First-principles data

With DD-PBE0 on HSE06 geometries, we obtain for a titanium-on-hafnium substitution ($\mathrm{Ti_{Hf}}$) in polar orthorhombic hafnium oxide [Pca2$_{1}$] (charge -2, spin 1, about C1 symmetry, nucleus: Hf with 7 O at 2.04 to 2.23 Å, 3.88 Å from the atom with the most spin) (remark: hardly checked against measurements for such a metal; the electron may be partly the host's own; the isotropic part lacks core polarization) an isotropic hyperfine coupling constant of ¹⁷⁷Hf of 2.16 MHz and a dipolar ¹⁷⁷Hf hyperfine coupling constant T (A∥ = a$_{iso}$ + 2T) of 0.13 MHz.